Simulation summary

We ran LDA on SnPd6Ca2(0001) surface (#164) (film thickness 6.0 Å) and found that its average DOS within approximately ±0.2 eV of the Fermi level is 0.284 states/eV per atom.

When Sn4AgRh2(10-11) surface (#166) (film thickness 7.3 Å) is calculated with r2SCAN+D3(BJ), the average DOS within approximately ±0.2 eV of the Fermi level is 0.498 states/eV per atom.

When Au5Pt(010) surface (#65) (film thickness 6.0 Å) is calculated with HSE03, the average DOS within approximately ±0.2 eV of the Fermi level is 0.234 states/eV per atom.

We ran r2SCAN on a (001) film of Zr3Au2Zn4 (about 14 Å thick ({10-11} on the underlying hexagonal axes)) and found that its average DOS within approximately ±0.2 eV of the Fermi level is 0.580 states/eV per atom.

When Ni7Fe3(110) surface (#12) (film thickness 13.4 Å) is calculated with PBEsol, the average DOS within approximately ±0.2 eV of the Fermi level is 0.955 states/eV per atom, the spin polarisation near the Fermi level is -62.84 % and the maximum atom-resolved spin moment is 3.007 Bohr magnetons.

We ran HSE06 on Sc5Se4S (Immm) and found that its average DOS within approximately ±0.2 eV of the Fermi level is 0.488 states/eV per atom.

We ran r2SCAN on AlCo2Mo(110) surface (#123) (film thickness 7.6 Å) and found that its average DOS within approximately ±0.2 eV of the Fermi level is 0.899 states/eV per atom.

When IrCrVSi (#216) is calculated with v2-sregTM, the average DOS within approximately ±0.2 eV of the Fermi level is 0.360 states/eV per atom and the mean carrier speed at the Fermi energy is 2.290 10⁵ m/s.

We ran PBEsol on a (101)-oriented film of Ta3B2 (thickness ~9 Å, Hf replacing the outermost Ta atoms) and found that its average DOS within approximately ±0.2 eV of the Fermi level is 0.518 states/eV per atom.

We ran HISS+SOC on an isolated sheet of V2Se (#129) (1 ML) and found that its average DOS within approximately ±0.2 eV of the Fermi level is 0.446 states/eV per atom.

We ran r2SCAN on Zn4IrY5(110) surface (#123) (film thickness 7.4 Å) and found that its average DOS within approximately ±0.2 eV of the Fermi level is 0.801 states/eV per atom.

We ran optB88-vdW on AlRhIrMg(110) surface (#216) (film thickness 10.7 Å) (remark: doubtful) and found that its average DOS within approximately ±0.2 eV of the Fermi level is 0.448 states/eV per atom.

We ran HSE06 on CoSc2SiGe (#12) and found that its average DOS within approximately ±0.2 eV of the Fermi level is 0.430 states/eV per atom.

When Al2Cu4Ag(100) surface (#139) (film thickness 4.5 Å) is calculated with HSE06 (remark: doubtful), the average DOS within approximately ±0.2 eV of the Fermi level is 0.198 states/eV per atom.

When the (101) surface of La5In3 (I4/mcm) (5.5 Å film) is calculated with r2SCAN, the average DOS within approximately ±0.2 eV of the Fermi level is 1.059 states/eV per atom.

When a (100) film of MgLa2P2 (about 12 Å thick (on the ordered crystal's own axes), with Y for the outermost La) is calculated with HSE06, the average DOS within approximately ±0.2 eV of the Fermi level is 0.426 states/eV per atom.

When Ag5Pd2La4(001) surface (#10) (film thickness 8.9 Å) is calculated with r2SCAN, the average DOS within approximately ±0.2 eV of the Fermi level is 0.745 states/eV per atom.

We ran r2SCAN on In2Cu2Sb(100) surface (#12) (film thickness 4.3 Å) and found that its average DOS within approximately ±0.2 eV of the Fermi level is 0.744 states/eV per atom.

When LaIrNi2 (R3m) is calculated with HISS+SOC, the average DOS within approximately ±0.2 eV of the Fermi level is 0.361 states/eV per atom and the mean carrier speed at the Fermi energy is 5.445 10⁵ m/s.

When a (0001)-oriented film of Co (cobalt) (thickness ~10 Å, Rh replacing the outermost Co atoms) is calculated with HSE06, the average DOS within approximately ±0.2 eV of the Fermi level is 0.425 states/eV per atom, the spin polarisation near the Fermi level is -39.80 % and the maximum atom-resolved spin moment is 2.025 Bohr magnetons.

We ran LDA on the (11-20) surface of IrCo (P-6m2) (4.0 Å film) and found that its average DOS within approximately ±0.2 eV of the Fermi level is 1.833 states/eV per atom, its spin polarisation near the Fermi level is -34.77 % and its maximum atom-resolved spin moment is 1.721 Bohr magnetons.

We ran r2SCAN on NiPt2Co2Fe5(110) surface (#99) (film thickness 7.6 Å) and found that its average DOS within approximately ±0.2 eV of the Fermi level is 0.624 states/eV per atom and its maximum atom-resolved spin moment is 3.417 Bohr magnetons.

We ran PBEsol on the (10-10) surface of HfN (P63/mmc) (8.1 Å film) and found that its average DOS within approximately ±0.2 eV of the Fermi level is 0.350 states/eV per atom.

We ran HSE06 on a (010)-oriented film of Ni5Mg (thickness ~11 Å, Pd replacing the outermost Ni atoms) and found that its average DOS within approximately ±0.2 eV of the Fermi level is 0.257 states/eV per atom, its spin polarisation near the Fermi level is 1.12 % and its maximum atom-resolved spin moment is 0.894 Bohr magnetons.

When Ru3Ta(0001) surface (#194) (film thickness 4.3 Å) is calculated with r2SCAN+D3(BJ)-ATM, the average DOS within approximately ±0.2 eV of the Fermi level is 1.149 states/eV per atom.

We ran r2SCAN on the (110) surface of Sc4RuPd3 (P4/mmm) (6.8 Å film) and found that its average DOS within approximately ±0.2 eV of the Fermi level is 0.722 states/eV per atom.

We ran HSE06 on NiRu2Y3(101) surface (#123) (film thickness 9.6 Å) and found that its average DOS within approximately ±0.2 eV of the Fermi level is 0.432 states/eV per atom.

We ran PBEsol on ordered HfAs0.5P0.5(11-20) surface (#160) (film thickness 9.1 Å) and found that its average DOS within approximately ±0.2 eV of the Fermi level is 0.485 states/eV per atom.

When a (10-10)-oriented film of CoFe3Ta2 (with a thickness of about 12 Å, orientation given in the ordered crystal's own axes) is calculated with vdW-DF2, the average DOS within approximately ±0.2 eV of the Fermi level is 1.339 states/eV per atom, the spin polarisation near the Fermi level is -3.31 % and the maximum atom-resolved spin moment is 1.636 Bohr magnetons.

We ran r2SCAN+SOC on PtBa2 (#166) and found that its average DOS within approximately ±0.2 eV of the Fermi level is 0.512 states/eV per atom and its mean carrier speed at the Fermi energy is 4.338 10⁵ m/s.

We ran vdW-DF2 on the (110) surface of Ta4NbMo5 (P4/mmm) (6.8 Å film) (remark: doubtful) and found that its average DOS within approximately ±0.2 eV of the Fermi level is 1.145 states/eV per atom.

We ran PBEsol on Al7Zn2 (#162) and found that its average DOS within approximately ±0.2 eV of the Fermi level is 0.352 states/eV per atom.